Calculated properties

Mg2PdBi (P4/mmm) / DFT (r2SCAN) / reflection dip wavelength λ_dip 400 nm / reflectivity at the dip wavelength 50 %
sodium hexachloromolybdate(III) (Na₃MoCl₆) (P-31c, #163) / r²SCAN+U+rVV10 / E_form -1.8 eV per atom
Rb4Y3PuSe8 (R-3m) / r²SCAN+rVV10 / μ_Pu 4.82 μ_B
BaZnSe₂ (Pnma, #62) / r²SCAN+SOC / SOC-induced valence-band spin splitting 0.00 meV / VB spin-splitting coefficient α 0.00 eV Å / spin splitting of the conduction band 0.00 meV / spin-splitting coefficient α_CB 0.00 eV Å
Cu6AlGe (Pmm2) / DFT (r2SCAN) / plasma energy 7.20 eV / r.m.s. Fermi speed 9.29 ×10⁵ m/s / resistivity–mean free path product (ρλ) 9.22 ×10⁻¹⁶ Ω m² / smallest principal plasma frequency 6.49 eV / plasma frequency along the direction where it is highest 8.20 eV / electrical resistivity times electron mean free path (ρ·λ) for transport along the best axis 7.60 ×10⁻¹⁶ Ω m²
MgFeP₂O₇ (P-1, #2) / r²SCAN+U / shortest P–O distance 1.50 Å / shortest Fe–O distance 1.96 Å / shortest Mg–O distance 1.99 Å
C₉H₁₈ClNO₂ (P2₁, #4) / r²SCAN+rVV10 / VB1–VB2 splitting 0.00 eV
BaSnGe (P6₃/mmc, #194) / DFT (r2SCAN) / Bader partial charge averaged over Ba sites 1.22 e / Bader partial charge averaged over Sn sites -0.41 e / Bader partial charge averaged over Ge sites -0.81 e
YScNi₂Al (Imm2, #44) / DFT (r2SCAN) (remark: metallic, and in good metals electrons carry most of the heat) / Pugh ratio (K/G) 2.66 / longitudinal sound velocity 5.45 km/s / transverse elastic wave velocity v_t 2.72 km/s / average sound velocity 3.06 km/s / Debye temperature (Θ_D) 351 K / minimum lattice thermal conductivity 0.90 W/mK
La2CP (P1) / DFT (r2SCAN) / volume 23 Å³/atom
Cs₃RhI₆ (C2/m, #12) / r²SCAN+rVV10 / E_form -1.1 eV per atom
LaY2Al9 (R-3m) / DFT (r2SCAN) / imaginary part of the dielectric constant due to interband transitions at 0.5 eV 120 / imaginary part of the dielectric constant due to interband transitions at 0.75 eV 67 / imaginary part of the dielectric constant due to interband transitions at 1 eV 62 / imaginary part of the dielectric constant due to interband transitions at 1.25 eV 51 / imaginary part of the dielectric constant due to interband transitions at 1.5 eV 40 / imaginary part of the dielectric constant due to interband transitions at 2 eV 25
SrLa₂Sn₂ (P4/mbm, #127) / DFT (r2SCAN) / volume 35 Å³/atom
BaMg₃₀FeO₃₂ (P4/mmm, #123) / r²SCAN+U / Bader partial charge averaged over Ba sites 1.36 e / Bader partial charge averaged over Mg sites 1.74 e / Bader partial charge averaged over Fe sites 1.38 e / Bader partial charge averaged over O sites -1.72 e
Mn₂AsO₆ (P4₂/mnm, #136) / r²SCAN+U / E_form -1.7 eV per atom
TbSnGe (Cmcm, #63) / DFT (r2SCAN) / Bader partial charge averaged over Tb sites 1.49 e / Bader partial charge averaged over Sn sites -0.50 e / Bader partial charge averaged over Ge sites -0.99 e